| compound | case | functional | remark | result |
|---|---|---|---|---|
| a 3-atom Co cluster on α-cristobalite SiO2(101) with 4.9 NH2 per nm² | lowest heaped or upright form | r2SCAN+rVV10 | the surface is metastable, as it has a lower form | shortest Co-Co distance in the cluster 2.25 Å; min. distance to a surface nitrogen atom 1.99 Å; net Bader charge of the cluster -0.05 e; total Hirshfeld spin moment of the cluster 5.1 μ_B; cluster–substrate binding energy excluding the relaxation of the detached cluster (positive = bound) 1.89 eV |
| a 3-atom Co cluster on bare monoclinic WO3(001) | lowest flat-lying form | r2SCAN+rVV10 | may include a change of the surface itself | shortest Co-Co distance in the cluster 2.19 Å; min. distance to a surface oxygen atom 1.93 Å; net Bader charge of the cluster 1.70 e; total Hirshfeld spin moment of the cluster 6.8 μ_B; cluster–substrate binding energy excluding the relaxation of the detached cluster (positive = bound) 6.72 eV |